First-principles data

Sc6In2N in Fm-3m, #225 was studied in DFT-PBEsol, where its bulk modulus B equals 81 GPa.
Hf2Re3Fe in R-3m, #166 was studied in SevenNet-l3i5 (machine-learned potential), where its bulk modulus B equals 223 GPa.